At the LDA level, trigonal Cr1 Mo2 N5 W2 in P3m1 (uniaxial ε_[0001] = +1.5%, ε_⊥ = 0) shows a density of states within about 0.2 eV of the Fermi energy of 0.665 states/eV per atom. At the r2SCAN level, cubic Br3 Cd3 Sb1 in Pm-3m shows a density of states within about 0.2 eV of the Fermi energy of 0.119 states/eV per atom. At the SOGGA level, monoclinic Cu5 Ta1 in C2/m shows a density of states within about 0.2 eV of the Fermi energy of 0.380 states/eV per atom. According to PBEsol, rhombohedral Ni2 Pt1 Sc4 Sn1 in R-3m (in the Sc4PtNi2Ga lattice) has a density of states within about 0.2 eV of the Fermi energy of 0.703 states/eV per atom, a VRH shear modulus G of 39.24 GPa, an aggregate Young's modulus Y (VRH) of 107.7 GPa, an elastic modulus C11 of 198.1 GPa, an elastic modulus C12 of 123.8 GPa and an elastic modulus C13 of 102.4 GPa. At the HSE06 level, tetragonal O1 Sn2 Zr2 in P4/mmm shows a density of states within about 0.2 eV of the Fermi energy of 0.531 states/eV per atom. At the LDA level, tetragonal Au7 Co1 Si2 in I4/mmm (in the CoPt7Si2 lattice) (remark: doubtful) shows a density of states within about 0.2 eV of the Fermi energy of 0.806 states/eV per atom and a spin polarization near the Fermi level of -58.66 %. According to r2SCAN-L, tetragonal Ag1 Pt6 Sc1 in P4/mmm (ε_biax = +0.8% in the (001) plane) has a density of states within about 0.2 eV of the Fermi energy of 0.997 states/eV per atom, an elastic strain energy of 1.411 meV/atom and a mean in-plane stress σ_∥ (positive = tensile) of 1.791 GPa. According to r2SCAN, tetragonal Fe1 I4 in I-42m has a density of states within about 0.2 eV of the Fermi energy of 0.814 states/eV per atom, a spin polarization near the Fermi level of 78.15 % and a largest atomic spin magnetic moment of 3.552 μ_B. According to mBEEF, CoGe2 in P42/mnm has a density of states within about 0.2 eV of the Fermi energy of 0.442 states/eV per atom. According to vdW-DF-cx, cubic Ba2 Mo1 O6 Sc1 in Fm-3m has a density of states within about 0.2 eV of the Fermi energy of 0.293 states/eV per atom. According to SCAN+rVV10, Pd3Al in Fm-3m has a density of states within about 0.2 eV of the Fermi energy of 0.364 states/eV per atom and an avg. Fermi velocity v_F of 6.617 10⁵ m/s. At the PBEsol+D3(BJ) level, orthorhombic Ag2 Ga1 In2 Sn3 in C222 (ε_biax = -1% in the (100) plane) shows a density of states within about 0.2 eV of the Fermi energy of 0.357 states/eV per atom.